DFT results

crystal  system  theory  remark  interatomic separation r(Br-Si) for the 4 Si atoms closest to Br [Å]
zinc-blende Ge0.5Si0.5  bromine substitutional on germanium, ordered model, charge +1  DFT-HSE06  rough, as its electronic state depends on the k-points  2.71